Calculated properties

cubic Cu (space group Fm-3m, cubic), C-H interstitial pair, 108-site supercell, C–H distance 4.38 Å, no shared host neighbors, C coordinated by 6 Cu and H by 6 Cu by r²SCAN -> relaxation volume difference ΔΩ_rel (pair minus sum of isolated defects) 0.0 Å3, maximum host-atom displacement 0.12 Å, Bader charge on C -0.93 e, shortest C-Cu interatomic distance 1.90 Å, Bader charge on H -0.28 e, shortest H-Cu interatomic distance 1.82 Å
cubic Al (space group Fm-3m, cubic), Cu_Al + N_i defect complex, cell with 108 lattice sites, defect–defect distance 3.38 Å, 2 bridging host atoms, N 4-fold coordinated to Al by r²SCAN -> relaxation volume difference ΔΩ_rel (pair minus sum of isolated defects) 0.5 Å3, maximum host-atom displacement 0.14 Å, Bader charge on Cu -0.87 e, shortest Cu-Al interatomic distance 2.72 Å, Cu off-site displacement 0.08 Å, Bader charge on N -2.47 e